Simulation summary

formula & symmetry & system & lab value & functional & remark & work function [eV] \\
\hline
ScNiSn & F-43m, #216 & (1 1 0) face, 6.5 Å thick layer & - & mBEEF & - & 3.93 \\
MgY$_{2}$Au & P4/mmm, #123 & (1 1 0) face, 7.8 Å thick layer & - & mBEEF & - & 3.66 \\
Ca$_{2}$AuGa & Amm2, #38 & (0 1 0) face, 8.2 Å thick layer & - & LDA & - & 3.21 \\
MgIrAgIn & F-43m, #216 & (1 1 0) face, 4.6 Å thick layer & - & LDA & - & 4.22 \\
NbCrS$_{5}$ & P2$_{1}$/m, #11 & two-dimensional crystal, layer count 1 & - & HSE06 & doubtful: the differences between the cells may be largely numerical noise or rounding & 5.40 \\
HfZrAg & P4/mmm, #123 & (1 1 0) face, 6.8 Å thick layer & - & HSE06 & - & 3.75 \\
LaCo$_{2}$Zn$_{5}$ & Immm, #71 & (0 1 0) face, 7.2 Å thick layer & - & HSE06 & - & 3.91 \\
rock salt ZrN & - & (0 0 1) face, 9.1 Å thick layer & ZrN (Fm-3m): work function = 3.9 eV & optB86b-vdW & - & 2.45 \\
BaMgIn3 & I-4m2 & (100) surface, 9.5 Å film & - & vdW-DF-C09 & - & 3.07 \\
Ir$_{2}$NiO$_{6}$ & P4$_{2}$/mnm, #136 & (0 0 1) face, 9.2 Å thick layer & - & r2SCAN & doubtful & 5.30 \\
YPt$_{2}$Sn & - & (10-10) slab, ~12 Å thick, outermost Pt replaced by Pd & - & HISS & - & 3.45 \\
Sc2HfPd3Ge3 & Amm2 & (010) surface, 17.4 Å film & - & r2SCAN & - & 3.51 \\
Hf$_{2}$PdH$_{2}$ & I4/mmm, #139 & (1 0 1) face, 9.2 Å thick layer & - & r2SCAN & - & 3.66 \\
O3-CoO$_{2}$ & - & two-dimensional crystal, number of layers: 4 & - & LDA & - & 7.95 \\
YNiSiN & - & (100) slab, film thickness ~7 Å, plane indexed on the ordered lattice, Co replacing the outermost Ni atoms & - & PBEsol & - & 3.77 \\
YTaN$_{2}$ & R-3m, #166 & (10-10) face, 5.6 Å thick layer & - & r2SCAN & - & 3.57 \\
LaNiCu$_{2}$ & R3m, #160 & (11-20) face, 4.1 Å thick layer & - & r2SCAN & - & 3.51 \\
Co2AsTe2 & P63/mmc & sheet, 3 layers & - & vdW-DF3-opt2 & - & 4.85 \\
Ag$_{2}$H$_{2}$F$_{5}$ & Immm, #71 & (0 1 0) face, 4.8 Å thick layer & - & HSE03 & doubtful & 7.99 \\
CoNi2Al4 & R-3m & (0001) surface, 19.4 Å film & - & rev-vdW-DF2 & - & 4.38 \\
Nb$_{6}$VPd & I4/mmm, #139 & (1 0 0) face, 11.4 Å thick layer & - & optB88-vdW & - & 4.58 \\
ZrAg$_{4}$ & Immm, #71 & (0 0 1) face, 21.8 Å thick layer & - & vdW-DF-cx & - & 3.42 \\
Ru$_{5}$Ni$_{3}$ & P-6m2, #187 & (11-20) face, 4.0 Å thick layer & - & HSE06 & - & 4.37 \\
RhCu$_{5}$ & - & (010) slab, around 7 Å in thickness & - & PBEsol & - & 4.85 \\